Calculated properties

Within HSE06 on r²SCAN geometries, an O atom (bonded to 1 In, 1 Ga and 2 Zn at 1.88 to 2.45 Å) in a-InGaZnO$_4$ obtained at a quenching rate of 270 K ps⁻¹ (quenched structure 1, no defects) (remark: such values missed their lab check; a learned potential made the glass) is found to have a NQCC C_Q for ¹⁷O of 5.67 MHz.